amorphous SiO<sub>2</sub> on an amorphous InGaZnO<sub>4</sub> substrate (structural model 2), Si atom (bonded to 3 O at 1.59 to 1.64 Å and 1 F at 1.62 Å; bonded to the added F; 0.5 Å into the amorphous SiO2 from the interface) at an O vacancy with added H and F (charge +2; 0.9 Å into the amorphous InGaZnO4 from the interface) in a stack; HSE06 hybrid DFT (remark: one small model of the interface); net charge on Si from ground-state IAO population analysis: 1.84 e
SiO<sub>2</sub> on (001) silicon, Si atom (bonded to 3 Si at 2.34 to 2.39 Å and 1 P at 2.35 Å; bonded to the added P; 2.4 Å into the Si from the interface) at P on Si's site with added H (charge +2; 2.7 Å into the Si from the interface) in a stack; HSE06 hybrid DFT (remark: one small model of the interface); net charge on Si from ground-state IAO population analysis: 0.02 e
HfO2/SiO2 on Si0.75Ge0.25(001) strained to Si, Si atom (bonded to 1 N at 1.84 Å, 2 Si at 2.38 to 2.49 Å and 1 Ge at 2.53 Å; bonded to the added N; 1.8 Å into the Si0.75Ge0.25 from the Si0.75Ge0.25/SiO2 interface at the channel's upper face) at N on Si's site with added H (charge 0; 3.2 Å into the Si0.75Ge0.25 from the Si0.75Ge0.25/SiO2 interface at the channel's upper face) in a stack; HSE06 hybrid DFT (remark: one small model of the interface; the alloy is an ordered stand-in); net charge on Si from ground-state IAO population analysis: 0.27 e
SiO2 on 4H-SiC(1-100), Si atom (bonded to 1 H at 1.74 Å and 3 C at 1.81 to 1.86 Å; bonded to the added H; 1.4 Å into the 4H-SiC from the interface) at interstitial H (charge +1; 2.9 Å into the 4H-SiC from the interface) in a stack; HSE06 hybrid DFT (remark: one small model of the interface); net charge on Si from ground-state IAO population analysis: 1.16 e
monoclinic HfO2(001) on amorphous SiO2, Si atom (bonded to 3 O at 1.60 to 1.63 Å and 1 N at 1.80 Å; bonded to the added N; 1.3 Å into the amorphous SiO2 from the interface) at an O vacancy with added N (charge +2; spin moment 1 μB; 0.3 Å into the amorphous SiO2 from the interface) in a stack; HSE06 hybrid DFT (remark: one small model of the interface; includes a wider rearrangement of the stack; atoms move off their sites); net charge on Si from ground-state IAO population analysis: 1.73 e
fully strained Si<sub>0.5</sub>Ge<sub>0.5</sub> epilayer on (001)-oriented silicon, Si atom (bonded to 1 H at 1.64 Å, 3 Si at 2.33 to 2.34 Å and 1 Ge at 2.56 Å; bonded to the added H; 0.4 Å into the Si0.5Ge0.5 from the interface) at interstitial H (charge -1; 0.5 Å into the Si from the interface) in a stack; HSE06 hybrid DFT (remark: one small model of the interface); net charge on Si from ground-state IAO population analysis: 0.09 e